Calculated properties

| Crystal | Case | Functional | Remark | Areal density of contacts from the film's N to the electrode's Mo [per nm²] | Shortest length of contacts from the film's N to the electrode's Mo [Å] | Mean length of contacts from the film's N to the electrode's Mo [Å] | Areal density of contacts from the film's Al to the electrode's Mo [per nm²] | Shortest length of contacts from the film's Al to the electrode's Mo [Å] | Mean length of contacts from the film's Al to the electrode's Mo [Å] |
|---|---|---|---|---|---|---|---|---|---|
| parallel-plate capacitor of wurtzite-type Al$_{0.67}$Sc$_{0.33}$N(0001) with both Mo(110) plates grounded | 8 cation planes thick, ordered alloy with zigzag chains of the rarer cation, bcc Mo strained to fit the film, abrupt single-domain model, with Ru in place of the metal of the electrode's first plane at its top interface, polarized away from the top interface, at the interface that the polarization points toward | r2SCAN+rVV10 | not checked against measurements; an electrode reconstructed | 1.2 | 2.59 | 2.59 | 16.9 | 2.75 | 2.95 |